{"formula": "GaAl7N8", "sg": "Cm", "case": "Au interstitial (Au_i), ordered alloy", "xc": "r2SCAN", "nearest-neighbor Au-N distance (charge state +1) [Å]": 1.96, "nearest-neighbor Au-N distance (charge state 0) [Å]": 2.07, "nearest-neighbor Au-N distance (charge state -1) [Å]": 2.14}